compound  symmetry  case  theory  result
Ti$_{2}$Ag intermetallic  I4/mmm  -1.5% uniaxial strain along [001]  TM  volume 17 Å³ per atom
Y$_{2}$ZnIn intermetallic  P4/mmm  -1.2% uniaxial strain along [001]  MS0  density of states within about 0.2 eV of the Fermi level 0.658 states/eV per atom; mean Fermi velocity 3.629 10⁵ m/s; energy relative to the unstrained cell 0.746 meV/atom; uniaxial stress, positive in tension -0.856 GPa